{"compound": "La8CoRuRh2", "space_group": "P2/m", "system": "(001) surface, ending in half a plane of Rh over 2 La", "method": "r2SCAN", "azimuthally averaged tensile surface stress [N/m]": 0.2}